Simulation summary

crystal & space group & theory & result \\
\hline
RbLuF4 & Cmcm & r2SCAN shifted to the HSE06 gap & refractive index along the a axis at 589 nm 1.41; refractive index nb at 589 nm 1.43; nc(589 nm) 1.41 \\
CaZr2TeO8 & Cmmm & r2SCAN shifted to the HSE06 gap & refractive index along the a axis at 589 nm 1.98; refractive index nb at 589 nm 1.94; nc(589 nm) 2.05 \\
RbSrTiF6 & Imma & r2SCAN+U shifted to the HSE06 gap & refractive index along the a axis at 589 nm 1.45; refractive index nb at 589 nm 1.48; nc(589 nm) 1.48 \\
RbKBi2S4 & C2 & r2SCAN+rVV10 shifted to the HSE06 gap & refractive index nb at 589 nm 2.43; index of refraction at 589 nm approximately perpendicular to the bc-plane 2.62; n at 589 nm along the indicatrix axis 3° from the crystallographic c axis 2.96 \\
BaVTeO6 & P-31c & r2SCAN shifted to the HSE06 gap & RI at 589 nm (polarization ⊥ c) 1.99; nc(589 nm) 1.87 \\
K3SnIrCl8 & Pmn2_1 & r2SCAN+rVV10 shifted to the HSE06 gap & refractive index along the a axis at 589 nm 1.84; refractive index nb at 589 nm 1.94; nc(589 nm) 1.88 \\
Ba7H12Cl2 & P-6 & r2SCAN shifted to the HSE06 gap & RI at 589 nm (polarization ⊥ c) 1.96; nc(589 nm) 1.93 \\
Tl2Zr(BO3)2 & R-3m & r2SCAN+rVV10 shifted to the HSE06 gap & RI at 589 nm (polarization ⊥ c) 2.17; nc(589 nm) 2.04 \\
KVCl2F2 & Cmmm & r2SCAN+U shifted to the HSE06 gap & refractive index along the a axis at 589 nm 1.68; refractive index nb at 589 nm 1.61; nc(589 nm) 1.78 \\
Tl4Sm3DyS8 & R-3m & r2SCAN+rVV10 shifted to the HSE06 gap & RI at 589 nm (polarization ⊥ c) 2.75; nc(589 nm) 2.82 \\
CsAu3S2 & P-3m1 & r2SCAN+rVV10 shifted to the HSE06 gap & RI at 589 nm (polarization ⊥ c) 2.74; nc(589 nm) 2.41 \\
KGdZnSe3 & Cmcm & r2SCAN+rVV10 shifted to the HSE06 gap & refractive index along the a axis at 589 nm 2.54; refractive index nb at 589 nm 2.38; nc(589 nm) 2.54 \\
RbAg(HF2)2 & I222 & r2SCAN shifted to the HSE06 gap & refractive index along the a axis at 589 nm 1.48; refractive index nb at 589 nm 1.47; nc(589 nm) 1.46 \\
LiPuH2Cl8 & P-1 & r2SCAN+rVV10 shifted to the HSE06 gap & n(589 nm) at 33° from the a axis 1.93; RI at 589 nm (vibration direction 37° from b) 1.97; n at 589 nm along the indicatrix axis 17° from the crystallographic c axis 2.01 \\
K4HfS4 & P-1 & r2SCAN+rVV10 shifted to the HSE06 gap & n at 589 nm along the indicatrix axis 42° from the crystallographic c axis 1.91; RI at 589 nm (vibration direction 24° from b) 1.93; n(589 nm) at 23° from the a axis 1.95 \\
BiCdIrO6 & P-31c & r2SCAN shifted to the HSE06 gap & RI at 589 nm (polarization ⊥ c) 3.07; nc(589 nm) 2.75 \\